non-crystalline HfO₂ with 6.7 surface OH groups per square nanometer, reaction Hf(NMe2)4 → HfC8H24N4(H)* (in which the surface's O-H bond parts, with what it took from the surface in brackets; Hf(NMe2)4 = tetrakis(dimethylamido)hafnium) at a full inhibitor layer of FC6H4NH2 (bound by FC6H4NH2 + OH* → C6H5NF* + H2O; 3.3 per nm²), in-plane cell area 1.19 nm², pressure of the gas 10 Pa | transition-state theory on optB88-vdW//r²SCAN+rVV10 (remark: not checked against measurements; one patch of a glass that a learned potential made; the product can fall back, so it assumes a further step that takes 1 s; with estimated vibrations) | log10 of the site-normalised net rate (s⁻¹) at 150 °C, parallel reactions not considered -8.9 | log10 of the site-normalised net rate (s⁻¹) at 250 °C, parallel reactions not considered -11.2 | log10 of the site-normalised net rate (s⁻¹) at 350 °C, parallel reactions not considered -12.7